Calculations on the scandium 2p core state in TiSc3O6 (P-1) (reference: scandium, in space group 194) with r2SCAN yield a binding energy from the valence band top of 400.01 eV, a binding energy shift of 1.71 eV, an initial state part of the shift of 1.24 eV and a screening part of the shift of 0.47 eV.